DFT results

## RhZrBa2O6 (Fm-3m)
mBEEF results
density of states N(E) averaged over approximately EF ± 0.4 eV: 0.386 states/eV per atom
DOS spin polarization near EF: -52.19 %
maximum local spin moment: 0.555 μB

## HfSTe (P-3m1), Sb substituting for Te, 1 in 8
r²SCAN+D3(BJ) results
length of lattice vector a: 3.754 Å
cell length c: 12.83 Å
average distance from the dopant site to its 3 nearest neighbors: 2.874 Å
atomic volume change ΔΩ/Ω0: -0.325 %

## Sc5Te8 (C2/m), neutral Sc vacancy (site 1 of 3), 26-atom cell, Sc-rich
r2SCAN meta-GGA results
energy of formation: 5.24 eV

## Rb3MnH5 (I4/mcm)
r2SCAN meta-GGA results
remark: not the ground state
length of lattice vector a: 7.910 Å
cell length c: 12.04 Å

## La5In3O (Fmmm), Fe substituting for In (9-fold site), 1 in 12
DFT (PBEsol) results
substitution energy E_sub: 2.01 eV

## NiSr4O6 (R-3c)
DFT (PBEsol) results
enthalpy of formation: -2.33 eV/atom

## PdYGe2 (001) (Cmcm), slab thickness = 4.3 Å
HSE06 hybrid DFT results
work function φ: 4.37 eV

## PtFe8 (I4/mmm)
r2SCAN meta-GGA results
length of lattice vector a: 8.726 Å
cell length c: 2.897 Å

## MgLaAg2 (P63/mmc), In substituting for Ag, 1 in 16
r2SCAN meta-GGA results
density of states N(E) averaged over approximately EF ± 0.4 eV: 0.671 states/eV per atom

## SnGe (0001) (P6_3/mmc), H-terminated 14.1 Å slab
HSE06 hybrid DFT results
calculated band-gap energy: 0.41 eV

## Ga4SeS3 (C2/m), sheet, 2 layers
r²SCAN+D3(BJ)-ATM results
ionization potential: 6.00 eV

## In2AuPd8 (C2/m)
r²SCAN-L results
density of states N(E) averaged over approximately EF ± 0.4 eV: 0.608 states/eV per atom

## TiYNO2 (I2_12_12_1)
HISS results
calculated max. energy gap near EF: 2.991 eV
calculated energy gap between occupied and unoccupied states: 2.991 eV

## VRh3 (Pm-3m), Hf substituting for V, 1 in 8
PBEsol+DMFT results
long-time d-shell moment in the paramagnet (maximum over sites): 0.104 μB
maximum instantaneous local moment of a d shell: 1.856 μB

## AlCdCuTe3 (Cm), substitutional Mn on the Cu site, site fraction 1/6
PET-OMat-S (machine-learned potential) results
substitution energy E_sub: 0.50 eV

## Mg4NbSbAs6 (Cm)
HLE17 results
CBM effective mass: 0.57 m0

## ZrSSe (P2/m)
HISS results
calculated band-gap energy: 1.49 eV
lab value: ZrSSe (P-3m1): band gap 1.46 eV (single crystal, n-type, approximate)

## Y2Pt3ZnCd2 (Cm)
HSE06 hybrid DFT results
calculated band-gap energy: 0.00 eV

## GaNa3H6 (Fm-3m)
SG4 results
remark: doubtful
static dielectric constant: 27.4

## Bi3Pd4SrBa2 (C222), substitutional Pb on the Bi site (5-fold site), site fraction 1/9
mBEEF results
remark: doubtful: it includes the strain energy of another functional's geometry
substitution energy E_sub: 0.35 eV

## Co4Cu (R-3m), (10-11) surface, 4.2 Å film
DFT (PBEsol) results
total magnetic moment per atom: 1.42 μ_B/atom

## CoCuK2H6, (11-20)-oriented film, thickness ≈ 11 Å, indices referred to the ordered cell
DFT-LDA results
EA: 2.26 eV

## BaRh2Sb (R-3m), (11-20) surface, 4.5 Å film
r²SCAN+rVV10+SOC results
work function φ: 3.69 eV

## Mn2Cr3AlS8 (R-3m)
SOGGA11 results
calculated max. energy gap near EF: 0.439 eV
calculated energy gap between occupied and unoccupied states: 0.439 eV